Computed values

free-standing (010) slab of polar orthorhombic (Pca21) ZrO₂ with 2 cation layers, in-plane variable-cell relaxation, area A taken as cut, bare surfaces, polar axis ∥ [001]
functional: r2SCAN+rVV10
remark: not checked against measurements; the film left that phase as it relaxed, and what it became depends on the search
mean bond length of O bound to 2 cations (at the surface): 1.96 Å
mean Bader charge of O bound to 2 cations (at the surface): -1.23 e
mean bond length of O bound to 4 cations (at the surface): 2.23 Å
mean Bader charge of O bound to 4 cations (at the surface): -1.38 e

a free-standing (100) film of 7 cation layers cut from cubic (fluorite, Fm-3m) CeO2, bare
functional: r2SCAN+rVV10
remark: not checked against measurements
mean bond length of O bound to 2 cations (at the surface): 2.17 Å
mean Bader charge of O bound to 2 cations (at the surface): -1.12 e
mean bond length of O bound to 4 cations (at the surface): 2.37 Å
mean Bader charge of O bound to 4 cations (at the surface): -1.22 e

unsupported (112̄0) slab of corundum-type α-Al₂O₃ (space group R3̄c) containing 3 cation layers, indexed with a = 4.8 Å, b = 4.8 Å, c = 13.0 Å, no adsorbates
functional: r2SCAN+rVV10
remark: not checked against measurements; it may have no barrier to the lower form; only metastable
mean bond length of O bound to 2 cations (at the surface): 1.72 Å
mean Bader charge of O bound to 2 cations (at the surface): -1.62 e
mean bond length of O bound to 3 cations (at the surface): 1.84 Å
mean Bader charge of O bound to 3 cations (at the surface): -1.65 e
mean bond length of O bound to 4 cations (at the surface): 1.97 Å
mean Bader charge of O bound to 4 cations (at the surface): -1.68 e

free-standing (100) slab of polar orthorhombic (Pca21) Hf₀.₅Zr₀.₅O₂ with 8 cation layers, polarization along the c axis, alternating Hf/Zr layers, coverage of 2 H₂O per 26 Å² on each surface
functional: r2SCAN+rVV10
remark: not checked against measurements
mean bond length of O bound to 2 cations (at the polarization's negative face): 2.01 Å
mean Bader charge of O bound to 2 cations (at the polarization's negative face): -1.26 e
mean bond length of O bound to 3 cations (at the polarization's negative face): 2.13 Å
mean Bader charge of O bound to 3 cations (at the polarization's negative face): -1.34 e
mean bond length of OH bound to 2 cations (at the polarization's negative face): 2.20 Å
mean Bader charge of OH bound to 2 cations (at the polarization's negative face): -0.70 e

suspended 6-cation-layer-thick TiO₂ membrane cut parallel to the (110) plane of anatase (I41/amd), clean surface
functional: r2SCAN+rVV10
remark: not checked against measurements
mean bond length of O bound to 2 cations (at the surface): 1.84 Å
mean Bader charge of O bound to 2 cations (at the surface): -1.08 e
mean bond length of O bound to 3 cations (at the surface): 1.96 Å
mean Bader charge of O bound to 3 cations (at the surface): -1.17 e

a free-standing (110) film of 4 cation layers cut from α-PbO2-type (Pbcn) GeO2, indexed on a 4.3 × 5.3 × 4.8 Å cell, bare
functional: r2SCAN+rVV10
remark: not checked against measurements
mean bond length of O bound to 2 cations (at the surface): 1.81 Å
mean Bader charge of O bound to 2 cations (at the surface): -1.20 e
mean bond length of O bound to 3 cations (at the surface): 1.89 Å
mean Bader charge of O bound to 3 cations (at the surface): -1.27 e

free-standing (101) slab of polar orthorhombic (Pca21) HfO₂ with 8 cation layers, clean slab at +3% equibiaxial strain, polar axis along [001]
functional: r2SCAN+rVV10
remark: not checked against measurements; it may have no barrier to the lower form; only metastable
mean bond length of O bound to 2 cations (at the polarization's negative face): 1.97 Å
mean Bader charge of O bound to 2 cations (at the polarization's negative face): -1.24 e
mean bond length of O bound to 3 cations (at the polarization's negative face): 2.16 Å
mean Bader charge of O bound to 3 cations (at the polarization's negative face): -1.34 e

unsupported slab model of β-Ga₂O₃(010) built from 10 cation layers of the C2/m crystal, orientation referred to a 12.2 Å × 3.0 Å × 5.8 Å cell, in-plane strain ε_xx = ε_yy = +2%, uncovered faces
functional: r2SCAN+rVV10
remark: not checked against measurements
mean bond length of O bound to 2 cations (at the surface): 1.83 Å
mean Bader charge of O bound to 2 cations (at the surface): -1.18 e
mean bond length of O bound to 3 cations (at the surface): 1.95 Å
mean Bader charge of O bound to 3 cations (at the surface): -1.27 e